Within r²SCAN, the O<sub>N</sub>–V<sub>N</sub> complex in beta-Si<sub>3</sub>N<sub>4</sub> (most stable configuration of each charge state) (remark: the supercell may bias an open shell's anisotropy; not checked against measurements) is found to have a strain derivative of the defect formation energy, dE_f/dε, for biaxial tension in the (001) plane, q = -1, E<sub>F</sub> at the VBM of 136 meV/%, a strain derivative of the defect formation energy for uniaxial stress along [100] (tensile strain positive), charge state -1, E<sub>F</sub> at the VBM, minimum over defect orientations of -13 meV/% and a strain coefficient of the formation energy (tension positive) for uniaxial loading along [100] with free lateral relaxation, most positive over orientations, charge -1, Fermi level at E<sub>V</sub> of 126 meV/%.

The N<sub>O</sub>–V<sub>O</sub> complex in polar orthorhombic HfO<sub>2</sub> (space group Pca2<sub>1</sub>, no. 29) (most stable configuration of each charge state) was studied in HSE (remark: the supercell may bias an open shell's anisotropy; not checked against measurements), where its formation energy sensitivity to equibiaxial tensile strain in the (001) plane for the defect with charge 0, ∂E<sub>form</sub>/∂ε equals 37 meV/% and its strain coefficient of the formation energy for uniaxial stress along [100], tension positive, charge state q = 0 equals 18 meV/%.

Within HSE, the Sn<sub>In</sub>–Zn<sub>Ga</sub> complex in InGaZnO<sub>4</sub> (space group P2/m, no. 10) (cation-ordered structure, lowest-energy configuration for each charge state) (remark: the supercell may bias an open shell's anisotropy; not checked against measurements) is found to have a strain derivative of the defect formation energy, dE_f/dε, for biaxial tension in the (001) plane, q = +1, E<sub>F</sub> at the VBM of 71 meV/% and a rate of change of formation energy with axial tensile strain, stress applied along [100] only, charge +1, electron chemical potential at the valence band maximum of 13 meV/%.

The N<sub>O</sub>–Ti<sub>Ga</sub> complex in monoclinic Ga<sub>2</sub>O<sub>3</sub> (most stable configuration of each charge state) was studied in DD-r²SCAN (remark: the pair may not be bound; the supercell may bias an open shell's anisotropy; not checked against measurements), where its strain derivative of the defect formation energy, dE_f/dε, for biaxial tension in the (001) plane, q = +1, E<sub>F</sub> at the VBM equals -85 meV/% and its rate of change of formation energy with axial tensile strain, stress applied along [100] only, charge +1, electron chemical potential at the valence band maximum equals -30 meV/%.